Computed values

formula	symmetry	case	theory	thermopower of the undoped material at 900 K [μV K⁻¹]
La3Au3Sb4	I-43d	temperature: 900, bands: hse06	Boltzmann transport at a constant relaxation time (r2SCAN's bands fitted to HSE06's, with spin-orbit coupling)	-297
Ag2ZnSnTe4	I-4	temperature: 900, bands: hse06	Boltzmann transport at a constant relaxation time (r2SCAN's bands fitted to HSE06's, with spin-orbit coupling)	-133
CdGa4Sb4S	R3m	temperature: 900, bands: hse06	Boltzmann transport at a constant relaxation time (r2SCAN's bands fitted to HSE06's, with spin-orbit coupling)	-163
Ga4SnSb2Te	I-42m	temperature: 900, bands: hse06	Boltzmann transport at a constant relaxation time (r2SCAN's bands fitted to HSE06's, with spin-orbit coupling)	-269
Ge2TeSe	R3m	temperature: 900, bands: hse06	Boltzmann transport at a constant relaxation time (r2SCAN's bands fitted to HSE06's, with spin-orbit coupling)	-39